TaCl₅⁻ + AsH₃⁺ ion-pair channel of gas-phase TaCl₅(AsH₃) under electron impact / r2SCAN-D4//ωB97X-D3(BJ) (remark: not checked against measurements) / thermodynamic threshold energy at 0 K 7.79 eV
gas-phase dissociative electron attachment e⁻ + HNsBu2 → CH3CH2CH(CH3)NH⁻ + CH3CHCH2CH3, parent molecule: di-sec-butylamine / ωB97M-V//ωB97X-D3(BJ) (remark: not checked against measurements) / thermodynamic threshold energy at 0 K 2.67 eV
gas-phase dissociative ionization e⁻ + SiMeCl2 → SiCl2 + CH3⁺ + 2 e⁻ / r2SCAN-D4//ωB97X-D3(BJ) (remark: not checked against measurements) / thermodynamic threshold energy at 0 K 12.28 eV
the gas-phase dissociative electron attachment e⁻ + MoOI2 → MoI2⁻ + O / B2GP-PLYP-D3(BJ)//ωB97X-D3(BJ) (remark: not checked against measurements) / thermodynamic threshold energy at 0 K 4.06 eV
the gas-phase dissociative electron attachment e⁻ + Ru(CO)3(thf) → Ru(CO)2(thf)⁻ + CO, thf: tetrahydrofuran / B2GP-PLYP-D3(BJ)//ωB97X-D3(BJ) (remark: not checked against measurements) / thermodynamic threshold energy at 0 K 0.89 eV
gas-phase dissociative ionization e⁻ + iPrCpH → C7H9⁺ (SMILES C[CH]C1=CC=CC1) + CH3 + 2 e⁻, parent molecule: 1-isopropylcyclopentadiene / PBE0-D3(BJ)//ωB97X-D3(BJ) / thermodynamic threshold energy at 0 K 9.28 eV
the gas-phase dissociative ionization e⁻ + LaCl3(NH3) → LaCl2(NH3)⁺ + Cl + 2 e⁻ / ωB97M-V//ωB97X-D3(BJ) (remark: not checked against measurements) / thermodynamic threshold energy at 0 K 10.76 eV
gas-phase dissociative ionization e⁻ + TeCl(OMe) → TeCl⁺ + OCH3 + 2 e⁻ / B2GP-PLYP-D3(BJ)//ωB97X-D3(BJ) (remark: not checked against measurements) / thermodynamic threshold energy at 0 K 11.04 eV
gas-phase dissociative electron attachment e⁻ + TiCp(NH2)3 → TiCp(NH2)2 + NH2⁻ / PBE0-D3(BJ)//ωB97X-D3(BJ) (remark: not checked against measurements) / thermodynamic threshold energy at 0 K 2.51 eV
gas-phase ion-pair formation e⁻ + HfCl2(OMe)2 → HfCl(OMe)2⁺ + Cl⁻ + e⁻ / PBE0-D3(BJ)//ωB97X-D3(BJ) (remark: not checked against measurements) / thermodynamic threshold energy at 0 K 8.27 eV
the gas-phase dissociative electron attachment e⁻ + Ir(acac)2 → Ir(acac) + acac⁻, acac: acetylacetonato / B2GP-PLYP-D3(BJ)//ωB97X-D3(BJ) (remark: not checked against measurements) / thermodynamic threshold energy at 0 K 2.33 eV
the gas-phase dissociative ionization e⁻ + Si(OMe)3(OEt) → Si(OMe)3⁺ + OEt + 2 e⁻ / B2GP-PLYP-D3(BJ)//ωB97X-D3(BJ) (remark: not checked against measurements; a structure keeps a stray imaginary mode) / thermodynamic threshold energy at 0 K 11.29 eV
gas-phase dissociative ionization e⁻ + HNEtMe → NHEt⁺ (rearranged) + CH3 + 2 e⁻, parent molecule: ethylmethylamine / B2GP-PLYP-D3(BJ)//ωB97X-D3(BJ) (remark: this method's mean absolute error is over its lab check's limit) / thermodynamic threshold energy at 0 K 8.64 eV
the gas-phase dissociative ionization e⁻ + SiH(OMe)3 → Si(OMe)3 + H⁺ + 2 e⁻ / CCSD(T)//ωB97X-D3(BJ) (remark: not checked against measurements) / thermodynamic threshold energy at 0 K 17.75 eV
F atom loss on electron ionization of gaseous C₃F₆ leaving a rearranged CF₃CFCF⁺ cation and 2 free electrons, parent molecule: hexafluoropropene / PBE0-D3(BJ)//ωB97X-D3(BJ) / thermodynamic threshold energy at 0 K 12.63 eV
reaction GeH₂Cl₂(g) + e⁻ → GeH₂Cl⁺(g) + Cl(g) + 2e⁻ / CCSD(T)//ωB97X-D3(BJ) (remark: not checked against measurements) / thermodynamic threshold energy at 0 K 12.05 eV
gas-phase ion-pair formation e⁻ + nPrOH → CH3CH2CH2O⁺ (rearranged) + H⁻ + e⁻, parent molecule: 1-propanol / PBE0-D3(BJ)//ωB97X-D3(BJ) (remark: not checked against measurements) / thermodynamic threshold energy at 0 K 9.79 eV
reaction CHFClI(g) + e⁻ → CHClI⁺(g) + F(g) + 2e⁻ / r2SCAN-D4//ωB97X-D3(BJ) / thermodynamic threshold energy at 0 K 12.45 eV
gas-phase ion-pair formation e⁻ + SnH3(vinyl) → SnH2(vinyl)⁺ + H⁻ + e⁻ / ωB97M-V//ωB97X-D3(BJ) (remark: not checked against measurements) / thermodynamic threshold energy at 0 K 9.39 eV
gas-phase reaction e + CuCl(CO) → CO⁺ + CuCl + 2e / B2GP-PLYP-D3(BJ)//ωB97X-D3(BJ) (remark: not checked against measurements) / thermodynamic threshold energy at 0 K 15.94 eV
gas-phase dissociative electron attachment e⁻ + 4-CF3C6H4NH2 → C7H6F2N⁻ (SMILES Nc1ccc([C](F)F)cc1) + F, parent molecule: 4-(trifluoromethyl)aniline / B2GP-PLYP-D3(BJ)//ωB97X-D3(BJ) (remark: not checked against measurements) / thermodynamic threshold energy at 0 K 4.26 eV
the gas-phase dissociative electron attachment e⁻ + TeH(SH) → TeH⁻ + SH / r2SCAN-D4//ωB97X-D3(BJ) (remark: not checked against measurements) / thermodynamic threshold energy at 0 K 0.10 eV
the gas-phase dissociative electron attachment e⁻ + MnOBr2 → MnOBr + Br⁻ / PBE0-D3(BJ)//ωB97X-D3(BJ) (remark: not checked against measurements) / thermodynamic threshold energy at 0 K -0.99 eV
the gas-phase dissociative ionization e⁻ + RhOCl2 → RhCl2 + O⁺ + 2 e⁻ / r2SCAN-D4//ωB97X-D3(BJ) (remark: not checked against measurements) / thermodynamic threshold energy at 0 K 17.74 eV
gas-phase IrBr(CO)₂⁺ production via e⁻ + IrBr(CO)₃ → IrBr(CO)₂⁺ + CO + 2e⁻ / CCSD(T)//ωB97X-D3(BJ) (remark: not checked against measurements) / thermodynamic threshold energy at 0 K 10.81 eV
the gas-phase ion-pair formation e⁻ + RhF → Rh⁺ + F⁻ + e⁻ / PBE0-D3(BJ)//ωB97X-D3(BJ) (remark: not checked against measurements; an atom's spin-orbit lowering may be too small) / thermodynamic threshold energy at 0 K 8.15 eV
reaction SFCl(g) + e⁻ → SCl⁺(g) + F(g) + 2e⁻ / PBE0-D3(BJ)//ωB97X-D3(BJ) (remark: not checked against measurements) / thermodynamic threshold energy at 0 K 12.96 eV
gas-phase ion-pair formation e⁻ + SiMe3(tBu) → SiMe2(tBu)⁺ + CH3⁻ + e⁻ / PBE0-D3(BJ)//ωB97X-D3(BJ) (remark: not checked against measurements) / thermodynamic threshold energy at 0 K 9.93 eV
gas-phase ion-pair formation e⁻ + Hhfac → CF3C(OH)CHCO⁺ + CF3⁻ + e⁻, parent molecule: hexafluoroacetylacetone (enol) / ωB97M-V//ωB97X-D3(BJ) (remark: not checked against measurements) / thermodynamic threshold energy at 0 K 8.78 eV
gas-phase ion-pair formation e⁻ + MeSH → CH3⁺ + SH⁻ + e⁻, parent molecule: methanethiol / CCSD(T)//ωB97X-D3(BJ) (remark: not checked against measurements) / thermodynamic threshold energy at 0 K 10.66 eV
the gas-phase dissociative electron attachment e⁻ + MgCl(OEt) → Mg(OEt)⁻ + Cl / CCSD(T)//ωB97X-D3(BJ) (remark: not checked against measurements) / thermodynamic threshold energy at 0 K 3.56 eV
the gas-phase dissociative electron attachment e⁻ + SiFBr3 → SiFBr2⁻ + Br / ωB97M-V//ωB97X-D3(BJ) (remark: not checked against measurements) / thermodynamic threshold energy at 0 K 0.84 eV